Calculations on post-perovskite MgGeO3 (Cmcm) with r²SCAN yield a hole effective mass (harmonic mean over directions) of 1.664 m_e.

With HSE, we obtain for Cu2C2N2SeS (P3m1, #156) (2:2 superlattice) a hole effective mass (harmonic mean over directions) of 0.693 m_e.

With SCAN, we obtain for SiGeS4 (P-3m1, #164) (1:1 superlattice) a hole effective mass (harmonic mean over directions) of 0.512 m_e.

Calculations on T-YTaO4 with GGA-PBEsol (remark: doubtful) yield a hole effective mass (harmonic mean over directions) of 1.922 m_e.